- ordered Hf0.5Zr0.5O2 [Pc, monoclinic], hydrogen–vacancy complex (H(i)–V(O)), polar orthorhombic phase, alternating Hf and Zr (001) planes, -2 charge state, 3-fold coordinated O site, C1 symmetry: PBEsol at r²SCAN's lattice shortest H–Zr bond length at the defect 2.009 Å
- monoclinic zirconium(IV) oxide, hydrogen–vacancy complex (H(i)–V(O)), C1-symmetric defect at the 4-fold O site, q = -1: DFT-r2SCAN (remark: the structure may be metastable in r2SCAN) shortest defect bond length d_H-Zr from a single-k-point calculation in the 72-site supercell 1.990 Å, net spin magnetic moment 0 μB